When Pb$_{2}$Na$_{2}$O$_{3}$ [I2$_{1}$3] is calculated with r2SCAN, the density is 6.97 g/cm³ and the cohesive energy (E$_{coh}$) is 3.69 eV per atom.
When Y$_{4}$O$_{5}$Cl$_{2}$ [R-3m] is calculated with r²SCAN, of the electrons alone, at long wavelengths, the optical birefringence is 0.096 and the refraction index is 1.910.
We ran a learned potential, quasi-harmonic to first order, on a structure that the potential relaxed and DFT didn't on Ga$_{3}$Pd$_{5}$ [Pbam] and found that its average linear thermal expansion coefficient at 300 K (machine-learning potential) is 13.2 ×10⁻⁶ K⁻¹, its mean linear thermal expansion coefficient from 300 to 1000 K predicted by a machine-learning potential is 13.6 ×10⁻⁶ K⁻¹, its Grüneisen γ (300 K, ML potential) is 2.39, its thermal pressure coefficient αK_T at 300 K (MLIP) is 6.61 MPa/K, its linear thermal expansion coefficient along the a axis at 300 K from a machine-learning potential is 12.7 ×10⁻⁶ K⁻¹ and its coefficient of thermal expansion in the b direction at 300 K calculated with a machine learning interatomic potential is 10.5 ×10⁻⁶ K⁻¹.
When rhombohedral SbI3 [R-3] is calculated with the Bethe-Salpeter equation (on r²SCAN's bands), the BSE-calculated electron–hole binding energy of the lowest-lying spin-singlet exciton is 0.270 eV.
When Hg$_{2}$SiO$_{4}$ [Fddd] is calculated with an optimally tuned hybrid with spin-orbit coupling, the computed electronic band gap is 3.70 eV.
We ran a fit to the RPA's screening (on r²SCAN's bands) on LiCsBr$_{2}$ [P4/nmm] and found that its range-separation parameter μ is 1.19 Å⁻¹.
When Pb$_{2}$SrCl$_{6}$ [P31m] is calculated with vdW-DF-cx, the atomic volume is 25.1 Å³/atom.
When NbBa$_{2}$TlO$_{6}$ [Fm-3m] is calculated with a calculation of effective masses (r²SCAN on HSE06's structure, without spin-orbit coupling), the ⟨m$_{h}$*⟩ is 0.75 mₑ, the electron effective mass for density of states calculations is 0.70 mₑ, the minimum directional electron effective mass is 0.34 mₑ, the heaviest principal electron mass is 0.34 mₑ, the interband spacing to the next-higher band at the electron band edge is 1.28 eV and the hole DOS mass is 8.64 mₑ.
We ran r²SCAN+rVV10 on ZnHBr [P2$_{1}$2$_{1}$2$_{1}$] and found that its atomic volume is 19.3 Å³/atom.
When Ga$_{3}$TlO$_{6}$ [Cm] is calculated with HSE06, the computed direct gap E$_{g}$^dir is 2.67 eV, the density is 7.17 g/cm³ and the decomposition energy (negative if stable) is 56 meV atom⁻¹.
When Y3Rh [Pnma] is calculated with r²SCAN+D4, the atomic volume is 27.0 Å³/atom.
When Co$_{3}$ZrB$_{2}$ [P6/mmm] is calculated with r2SCAN, the rms group velocity of electrons at the Fermi energy is 3.93 10⁵ m/s and the ω_p²(majority spin) − ω_p²(minority spin) is 0.0 eV².
When Ti$_{2}$Zr$_{3}$Sb$_{3}$Se [P6$_{3}$/mcm] is calculated with r2SCAN, the formation enthalpy is -0.83 eV per atom.
When Ga$_{12}$PdY$_{4}$ [Im-3m] is calculated with PBEsol, at 300 K with vibrations, the PBEsol volume at 300 K including vibrational effects is 18.41 Å³/atom.
We ran HSE06 on cyanospinel potassium tetracyanozincate and found that its computed electronic band gap is 7.80 eV.
When Pt$_{2}$LuLi [Fm-3m] is calculated with r2SCAN, the magnetization M is 0.00 μB per atom.